Computed values

Task: estimate the HSE06 result for Ni_Si in Si (charge -1, spin 1/2, about Cs symmetry, nucleus: Si with 1 Ni at 2.27 Å and 3 Si at 2.35 to 2.39 Å, 2.27 Å from the atom with the most spin, mean of 2 alike) (remark: not the lowest state that a search found; the ground state is unsure; the isotropic part lacks core polarization).
Answer: isotropic hyperfine constant a(²⁹Si) -105 MHz and A_dip(²⁹Si) (A∥ = A_iso + 2A_dip) -8.34 MHz

Task: estimate the r2SCAN on HSE06 geometries result for O on C's site next to a vacancy of Si in 3C-SiC in F-43m (3C polytype, charge +1, spin 3/2, about C3v symmetry, nucleus: Si with 4 C at 1.84 to 1.89 Å, 1.84 Å from the atom with the most spin, mean of 6 alike) (remark: a state with opposed spins is lower; not HSE06's ground state; the isotropic part lacks core polarization).
Answer: isotropic hyperfine constant a(²⁹Si) 11.1 MHz and A_dip(²⁹Si) (A∥ = A_iso + 2A_dip) 0.18 MHz

Q: What does r2SCAN on HSE06 geometries give for the Si_N-V_N associate in β-Si3N4 (charge -3, spin 1/2, on the N site with 3 Si at a mean 1.74 Å and the N site with 3 Si at a mean 1.74 Å, about C1 symmetry, nucleus: Si with 3 N at 1.75 to 1.80 Å and 1 Si at 2.18 Å, 5.21 Å from the atom with the most spin) (remark: the isotropic part lacks core polarization)?
A: The isotropic hyperfine constant a(²⁹Si) is -50.6 MHz and the A_dip(²⁹Si) (A∥ = A_iso + 2A_dip) is -3.22 MHz.